Computed values

## free pair of neutral palladium and lead atoms, lowest-energy electronic solution found, vs. two non-interacting atoms
scalar-relativistic Hartree-Fock results
remark: not checked against measurements; lacks spin-orbit coupling, which matters here
interatomic potential at 1.2 Å: 138.6 eV
interatomic potential at 1.3 Å: 90.85 eV
interatomic potential at 1.4 Å: 59.16 eV
interatomic potential at 1.5 Å: 38.34 eV
interatomic potential at 1.6 Å: 24.76 eV
interatomic potential at 1.8 Å: 9.769 eV

## Si–F bond-breaking reaction of Si(OH)$_2$F-F with water in the aqueous phase, associative reaction in pure water with 3 more waters included explicitly
ωB97M-V/C-PCM//B3LYP-D4 results
remark: this method missed its lab check
Gibbs free energy barrier at 25 °C (largest rise from the reactants or any preceding minimum): 55.6 kJ mol⁻¹
log10 of the reaction rate per bond in 1/s from the Eyring equation for pure water at 25 °C: 3.1